Relaxed structures from a DFT study of Mn on Al's site at the As core of the perfect 60° dislocation in AlAs (F-43m)

They can include metastable forms and reference structures, such as a clean host or a free molecule. Learned potentials proposed many of the starting structures, and made any amorphous part.

The defect in the dipole's cell (Al287As288Mn, charge -2, net moment 4 μB), relaxed in r2SCAN:
576
Lattice="18.933 -19.7561 -0.9002 22.6942 19.7561 0.4501 0 0 16.0645" pbc="T T T"
As 24.796 -0.431 -0.27
As 23.02 -3.706 -0.017
Al 18.327 -2.872 -0.028
Al 25.328 -2.857 -0.014
As 20.883 -6.994 0.147
Al 23.19 -6.168 0.119
As 16.087 -3.747 0.065
As 30.371 -3.408 0.139
As 20.677 -16.875 0.209
Al 23.061 -16.049 0.191
As 23.213 -13.572 0.229
Al 25.569 -12.759 0.245
As 25.623 -10.265 0.218
Al 20.943 -9.457 0.212
Al 27.967 -9.429 0.248
As 27.977 -6.908 0.177
Al 16.266 -6.189 0.218
Al 30.315 -5.971 0.233
Al 16.142 -16.058 0.267
As 16.295 -13.601 0.328
Al 18.599 -12.753 0.262
As 18.637 -10.293 0.263
Al 14.072 -9.487 0.389
As 14.01 -7.061 0.394
Al 11.628 -3.015 0.437
Al 32.936 -2.761 0.423
As 11.14 -0.643 0.399
As 11.786 -10.304 0.516
Al 9.464 -6.372 0.627
As 33.72 -0.408 0.644
As 40.476 -0.437 0.613
Al 36.051 0.411 0.615
As 7.144 -7.06 0.737
As 9.45 -3.993 0.748
As 36.537 2.844 0.784
Al 5.173 -2.839 0.879
Al 34.489 7.042 0.905
Al 32.158 3.963 0.971
As 32.17 6.363 1.013
As 5.75 -0.426 1.068
Al 8.207 0.318 1.067
Al 1.218 0.445 1.054
As 8.86 2.756 1.135
Al 29.846 10.286 1.117
As 29.874 3.243 1.156
Al 11.354 3.457 1.243
As 11.334 6.014 1.227
Al 27.578 7.098 1.21
As 13.675 9.459 1.238
As 27.539 9.519 1.221
Al 30.326 0.863 1.256
As 25.329 6.185 1.31
Al 13.663 6.935 1.295
As 20.686 9.448 1.332
Al 16.022 10.277 1.306
Al 22.994 10.292 1.305
As 16.089 12.763 1.306
As 23.051 12.75 1.332
Al 18.449 13.569 1.348
Al 25.357 13.616 1.29
As 16.254 2.844 1.427
Al 25.474 3.734 1.363
As 18.416 6.154 1.37
Al 20.725 6.984 1.363
As 18.654 16.033 1.407
As 25.539 16.067 1.37
Al 21.03 16.886 1.415
As 14.428 -0.527 1.523
As 23.223 2.862 1.469
Al 18.561 3.685 1.458
Al 16.663 0.39 1.634
As 21.356 -0.436 1.718
As 28.268 -0.339 1.718
Al 23.622 0.422 1.707
As 19.517 -3.714 2.002
As 26.621 -3.645 2.032
Al 21.796 -2.874 1.961
As 24.403 -6.97 2.143
Al 19.704 -6.17 2.147
Al 14.918 -2.913 2.058
Al 28.956 -2.717 2.06
Al 19.56 -16.039 2.224
Al 22.06 -12.747 2.237
As 22.11 -10.275 2.222
Al 24.438 -9.448 2.215
As 17.424 -7.016 2.225
Al 26.73 -6.122 2.161
As 17.226 -16.904 2.265
As 19.73 -13.576 2.265
Al 15.187 -12.751 2.348
As 29.125 -10.32 2.271
Al 17.492 -9.466 2.276
As 31.481 -6.884 2.267
As 15.206 -10.31 2.382
Al 12.868 -6.27 2.424
Al 33.864 -6.135 2.408
As 12.746 -3.856 2.422
Al 10.634 -9.537 2.547
As 34.031 -3.658 2.458
Al 36.466 -2.866 2.518
Al 32.544 0.674 2.539
As 10.608 -7.136 2.608
As 37.041 -0.447 2.649
Al 39.407 0.419 2.634
Al 6.058 -6.208 2.766
Al 8.457 -3.099 2.794
Al 35.49 3.762 2.801
As 6.139 -3.776 2.87
As 33.204 3.025 2.921
As 35.589 6.194 2.888
Al 31.025 7.107 3.048
As 9.025 -0.727 3.115
As 2.301 -0.409 3.053
Al 4.688 0.439 3.074
As 5.251 2.872 3.11
Al 7.688 3.627 3.133
As 30.999 9.516 3.105
Al 28.763 3.931 3.187
As 7.791 6.125 3.156
As 28.725 6.342 3.211
Al 10.164 6.905 3.217
Al 12.509 10.339 3.227
Al 26.413 10.329 3.242
As 12.665 2.728 3.284
As 14.886 6.129 3.324
Al 24.18 7.009 3.322
As 17.196 9.445 3.322
As 24.13 9.461 3.307
Al 19.527 10.27 3.339
As 26.444 12.765 3.287
Al 21.927 13.581 3.348
Al 13.129 0.258 3.423
As 26.599 2.918 3.394
Al 14.989 3.639 3.396
As 21.894 6.162 3.377
Al 17.217 6.966 3.365
As 19.596 12.737 3.353
As 22.133 16.039 3.412
Al 24.475 16.918 3.391
As 19.772 2.861 3.489
Al 22.054 3.704 3.462
As 17.889 -0.441 3.687
As 24.842 -0.417 3.749
Al 20.156 0.413 3.689
Al 27.079 0.511 3.672
As 23.026 -3.697 3.999
Al 18.331 -2.874 3.99
Al 25.335 -2.851 3.997
Al 23.192 -6.161 4.134
As 16.093 -3.75 4.087
As 30.346 -3.418 4.144
As 20.672 -16.874 4.226
Al 23.05 -16.043 4.223
As 23.209 -13.57 4.247
As 25.622 -10.277 4.23
Al 20.943 -9.456 4.228
As 20.885 -6.991 4.163
As 27.972 -6.915 4.19
Al 16.268 -6.192 4.235
Al 30.307 -5.979 4.244
Al 16.127 -16.06 4.28
As 16.288 -13.602 4.344
Al 18.594 -12.753 4.279
Al 25.57 -12.774 4.259
As 18.636 -10.293 4.28
Al 27.965 -9.437 4.261
Al 14.071 -9.496 4.406
As 14.013 -7.069 4.416
Al 11.628 -3.013 4.446
Al 32.878 -2.738 4.441
As 11.127 -0.633 4.386
As 11.785 -10.316 4.53
Al 9.466 -6.378 4.641
As 40.489 -0.441 4.625
As 33.469 -0.317 4.609
Al 35.9 0.437 4.622
As 7.144 -7.059 4.753
As 9.453 -3.996 4.767
As 36.509 2.849 4.792
Al 5.171 -2.842 4.903
Al 34.488 7.028 4.917
Al 32.186 3.925 4.963
As 32.171 6.33 5.026
As 5.742 -0.426 5.094
Al 8.184 0.338 5.1
Al 1.229 0.445 5.067
Al 29.848 10.286 5.134
As 8.856 2.759 5.153
As 29.917 3.137 5.152
As 11.332 6.01 5.244
Al 27.576 7.105 5.227
As 27.539 9.523 5.24
Al 11.36 3.455 5.264
As 25.327 6.192 5.332
Al 13.662 6.933 5.311
As 20.685 9.447 5.348
As 13.674 9.457 5.253
Al 16.021 10.276 5.322
Al 22.994 10.29 5.323
As 23.05 12.749 5.348
As 16.091 12.762 5.32
Al 25.357 13.613 5.312
As 16.252 2.843 5.443
Al 25.46 3.744 5.397
As 18.414 6.152 5.386
Al 20.724 6.983 5.381
Al 18.451 13.567 5.363
As 18.657 16.03 5.419
As 25.538 16.066 5.388
Al 21.034 16.883 5.428
As 14.419 -0.529 5.538
As 23.217 2.862 5.488
Al 18.561 3.684 5.474
Al 16.659 0.388 5.648
As 21.364 -0.435 5.734
As 28.262 -0.363 5.742
Al 23.63 0.423 5.715
As 19.521 -3.713 6.021
As 26.622 -3.647 6.05
Al 21.8 -2.874 5.979
Al 14.915 -2.915 6.074
Al 28.969 -2.754 6.094
Al 30.235 0.934 6.055
Al 19.554 -16.04 6.242
As 22.11 -10.275 6.239
Al 24.438 -9.449 6.226
As 17.425 -7.014 6.244
As 24.403 -6.97 6.156
Al 19.706 -6.169 6.164
Al 26.731 -6.127 6.176
As 17.216 -16.905 6.276
As 19.727 -13.577 6.28
Al 22.058 -12.747 6.257
As 29.126 -10.32 6.286
Al 17.493 -9.464 6.295
As 31.481 -6.882 6.279
Al 15.191 -12.749 6.368
As 15.207 -10.309 6.401
Al 12.865 -6.268 6.439
Al 33.864 -6.127 6.415
As 12.739 -3.85 6.438
As 34.029 -3.644 6.45
Al 36.464 -2.864 6.524
Al 10.636 -9.545 6.56
As 10.609 -7.145 6.62
As 36.998 -0.435 6.614
Al 39.383 0.421 6.621
Al 32.65 0.687 6.742
Al 6.057 -6.214 6.785
Al 8.451 -3.108 6.814
Al 35.513 3.774 6.826
As 6.135 -3.782 6.89
As 35.591 6.203 6.91
As 33.222 3.056 6.955
As 9.014 -0.735 7.115
As 2.299 -0.409 7.069
Al 4.685 0.436 7.108
As 5.251 2.87 7.131
Al 31.035 7.097 7.059
As 31.001 9.506 7.118
Al 7.689 3.622 7.167
Al 28.782 3.923 7.178
As 7.791 6.122 7.174
As 28.735 6.33 7.214
Al 10.164 6.903 7.237
Al 12.509 10.34 7.242
As 12.664 2.728 7.305
As 14.885 6.13 7.341
Al 24.178 7.01 7.344
As 17.195 9.444 7.337
As 24.129 9.461 7.326
Al 26.415 10.321 7.265
As 26.443 12.757 7.306
Al 13.128 0.257 7.445
As 26.614 2.909 7.406
Al 14.988 3.639 7.413
As 21.894 6.16 7.394
Al 17.215 6.965 7.381
Al 19.525 10.269 7.355
As 19.595 12.736 7.368
Al 21.925 13.58 7.365
As 22.132 16.038 7.426
Al 24.472 16.919 7.409
As 19.771 2.86 7.506
Al 22.053 3.702 7.484
As 17.886 -0.44 7.702
Al 20.156 0.412 7.705
Al 27.051 0.493 7.709
As 24.823 -0.43 7.768
As 23.026 -3.703 8.017
Al 18.329 -2.873 8.007
Al 25.336 -2.862 8.018
As 16.089 -3.747 8.104
As 20.672 -16.875 8.241
As 25.622 -10.268 8.242
Al 20.944 -9.457 8.246
As 20.885 -6.992 8.18
As 27.975 -6.912 8.205
Al 23.194 -6.167 8.152
As 30.361 -3.419 8.172
Al 16.135 -16.059 8.301
Al 23.058 -16.049 8.252
As 23.211 -13.572 8.263
Al 18.596 -12.753 8.298
Al 25.569 -12.763 8.272
As 18.637 -10.293 8.297
Al 27.966 -9.433 8.276
Al 16.265 -6.19 8.252
Al 30.313 -5.983 8.262
As 16.291 -13.602 8.362
Al 14.069 -9.492 8.424
As 14.009 -7.065 8.432
As 11.116 -0.63 8.39
Al 11.616 -3.012 8.465
Al 32.909 -2.761 8.461
As 11.782 -10.312 8.552
As 40.464 -0.437 8.62
Al 9.464 -6.391 8.653
As 33.602 -0.371 8.7
Al 35.982 0.427 8.657
As 7.142 -7.073 8.768
As 9.449 -4.013 8.778
As 36.521 2.85 8.817
Al 5.169 -2.842 8.926
Al 34.488 7.032 8.94
Al 32.184 3.933 9.001
As 32.17 6.337 9.05
As 5.746 -0.432 9.114
Al 8.206 0.311 9.131
Al 1.209 0.446 9.074
Al 29.847 10.273 9.15
As 8.863 2.747 9.175
As 29.914 3.133 9.167
Al 11.356 3.456 9.286
As 11.334 6.012 9.262
As 25.331 6.184 9.348
Al 13.662 6.935 9.329
Al 27.59 7.069 9.25
As 13.675 9.459 9.268
As 27.544 9.494 9.255
Al 16.021 10.279 9.335
Al 22.99 10.29 9.339
As 16.088 12.767 9.329
Al 25.353 13.617 9.325
Al 25.474 3.737 9.418
As 18.413 6.152 9.4
Al 20.722 6.983 9.396
As 20.683 9.446 9.363
As 23.048 12.748 9.364
Al 18.448 13.57 9.375
As 18.652 16.035 9.428
As 25.535 16.066 9.402
Al 21.029 16.884 9.44
As 16.251 2.844 9.459
As 23.226 2.859 9.505
Al 18.559 3.684 9.49
As 14.407 -0.522 9.563
Al 16.649 0.389 9.663
Al 23.63 0.421 9.743
As 21.364 -0.437 9.751
As 28.269 -0.366 9.761
As 19.519 -3.713 10.037
Al 21.799 -2.876 9.996
Al 30.274 0.902 10.002
As 26.625 -3.65 10.07
Al 14.906 -2.91 10.09
Al 28.972 -2.758 10.117
Al 24.441 -9.451 10.245
As 24.405 -6.972 10.174
Al 19.705 -6.169 10.181
Al 26.733 -6.129 10.194
As 17.224 -16.905 10.295
Al 19.56 -16.042 10.259
As 19.731 -13.578 10.297
Al 22.063 -12.746 10.273
As 22.112 -10.274 10.255
As 29.128 -10.311 10.3
Al 17.492 -9.464 10.311
As 17.424 -7.014 10.26
As 31.484 -6.883 10.298
Al 15.19 -12.749 10.385
As 15.206 -10.309 10.417
Al 33.868 -6.137 10.435
Al 12.859 -6.264 10.456
As 12.732 -3.847 10.455
As 34.04 -3.66 10.476
Al 36.475 -2.868 10.545
Al 10.631 -9.54 10.582
As 10.601 -7.138 10.644
Al 39.413 0.418 10.649
As 37.045 -0.447 10.652
Al 6.051 -6.217 10.796
Al 8.445 -3.114 10.821
Al 32.666 0.679 10.751
Al 35.51 3.772 10.849
As 6.127 -3.794 10.907
As 35.591 6.201 10.929
As 33.22 3.051 10.983
As 8.942 -0.767 11.149
As 2.286 -0.411 11.067
Al 4.679 0.421 11.13
Al 31.032 7.092 11.088
As 30.998 9.502 11.139
As 5.273 2.86 11.15
Al 7.721 3.639 11.198
As 7.792 6.141 11.179
As 28.746 6.286 11.242
As 12.664 2.737 11.326
Al 28.808 3.865 11.256
Al 10.166 6.916 11.251
As 24.125 9.457 11.339
Al 12.512 10.343 11.258
Al 26.408 10.323 11.267
As 26.437 12.756 11.316
As 26.617 2.898 11.431
Al 14.985 3.64 11.427
As 14.888 6.133 11.357
As 21.89 6.159 11.408
Al 17.216 6.967 11.395
Al 24.176 7.005 11.358
As 17.196 9.447 11.351
Al 19.525 10.27 11.37
As 19.593 12.737 11.381
Al 21.923 13.581 11.379
As 22.127 16.038 11.438
Al 24.466 16.919 11.423
Al 13.088 0.256 11.465
As 19.769 2.859 11.521
Al 22.052 3.701 11.498
As 17.879 -0.441 11.714
Al 20.148 0.411 11.717
Al 27.076 0.486 11.747
As 24.837 -0.429 11.788
As 23.026 -3.703 12.033
Al 18.324 -2.874 12.021
Al 25.337 -2.862 12.04
As 16.084 -3.747 12.117
As 20.885 -6.992 12.195
As 27.975 -6.912 12.224
Al 23.193 -6.167 12.168
As 30.363 -3.425 12.19
As 20.681 -16.877 12.255
Al 16.135 -16.061 12.318
Al 23.064 -16.049 12.252
As 23.216 -13.572 12.278
Al 18.598 -12.754 12.312
Al 25.576 -12.769 12.289
As 18.638 -10.293 12.312
As 25.624 -10.272 12.261
Al 20.944 -9.457 12.261
Al 27.967 -9.432 12.294
Al 16.262 -6.19 12.267
Al 30.313 -5.983 12.28
As 16.293 -13.603 12.378
Al 14.066 -9.494 12.439
As 14.007 -7.066 12.446
As 11.057 -0.625 12.386
Al 11.6 -2.991 12.473
Al 32.909 -2.767 12.478
As 11.78 -10.317 12.568
As 40.5 -0.442 12.641
Al 9.459 -6.367 12.678
As 33.607 -0.381 12.708
Al 35.991 0.421 12.674
As 7.14 -7.061 12.783
As 9.436 -3.99 12.809
As 36.521 2.847 12.836
Al 5.133 -2.852 12.936
Al 32.165 3.908 13.035
Al 34.481 7.025 12.959
As 5.704 -0.485 13.115
Al 1.237 0.441 13.092
Mn 8.125 0.447 13.145
As 32.166 6.318 13.072
As 8.931 2.857 13.192
As 29.931 3.041 13.246
Al 27.575 7.099 13.241
Al 29.844 10.287 13.164
Al 11.361 3.517 13.295
As 11.357 6.057 13.278
Al 13.676 6.959 13.345
As 13.683 9.476 13.286
As 27.537 9.519 13.257
As 16.096 12.765 13.348
Al 25.345 13.604 13.341
Al 25.473 3.729 13.441
As 18.412 6.152 13.417
As 25.329 6.18 13.359
Al 20.721 6.982 13.413
As 20.681 9.446 13.379
Al 16.029 10.282 13.352
Al 22.988 10.287 13.354
As 23.04 12.744 13.38
Al 18.454 13.569 13.393
As 18.663 16.031 13.446
As 25.512 16.048 13.42
As 16.249 2.845 13.475
As 23.221 2.86 13.517
Al 18.557 3.684 13.506
Al 21.038 16.884 13.458
As 14.404 -0.524 13.567
Al 16.645 0.389 13.676
As 21.353 -0.438 13.759
As 28.282 -0.379 13.784
Al 23.617 0.42 13.75
Al 21.796 -2.876 14.011
As 19.516 -3.715 14.05
As 26.621 -3.655 14.088
Al 14.904 -2.909 14.104
Al 28.967 -2.753 14.13
As 24.402 -6.975 14.191
Al 19.704 -6.17 14.195
Al 26.729 -6.13 14.212
As 17.232 -16.905 14.31
Al 19.565 -16.041 14.27
As 19.733 -13.578 14.312
Al 22.064 -12.747 14.285
As 22.111 -10.275 14.271
As 29.128 -10.308 14.321
Al 17.492 -9.465 14.325
Al 24.44 -9.452 14.261
As 17.423 -7.015 14.274
As 31.484 -6.88 14.317
Al 15.19 -12.751 14.4
As 15.206 -10.31 14.431
Al 12.86 -6.258 14.469
Al 33.871 -6.141 14.451
As 12.728 -3.842 14.459
As 34.049 -3.668 14.487
Al 30.205 0.904 14.456
Al 10.633 -9.534 14.595
Al 36.482 -2.869 14.559
As 10.605 -7.134 14.657
As 37.082 -0.454 14.654
Al 39.435 0.417 14.656
Al 6.062 -6.201 14.815
Al 32.714 0.645 14.777
As 6.147 -3.771 14.915
Al 8.458 -3.043 14.855
Al 35.507 3.764 14.87
As 35.591 6.196 14.945
As 33.217 3.038 15.013
As 9.081 -0.69 15.149
As 2.286 -0.41 15.11
Al 4.682 0.42 15.104
Al 31.022 7.111 15.093
As 30.999 9.519 15.15
As 5.274 2.861 15.151
Al 7.719 3.65 15.168
Al 28.781 3.961 15.208
As 7.791 6.148 15.215
As 28.717 6.365 15.237
As 12.665 2.738 15.33
Al 10.166 6.919 15.267
Al 12.512 10.346 15.277
Al 26.415 10.326 15.287
As 26.448 12.762 15.333
As 26.629 2.887 15.436
Al 14.985 3.641 15.446
As 14.889 6.134 15.373
As 21.894 6.16 15.424
Al 17.217 6.967 15.414
Al 24.181 7.009 15.37
As 17.197 9.447 15.371
As 24.13 9.462 15.354
Al 19.526 10.271 15.389
As 19.593 12.738 15.402
Al 21.923 13.581 15.398
Al 24.465 16.919 15.443
Al 13.12 0.262 15.481
As 19.77 2.861 15.536
Al 22.052 3.701 15.513
As 22.126 16.039 15.463
As 17.884 -0.439 15.728
Al 20.153 0.412 15.733
Al 27.044 0.444 15.739
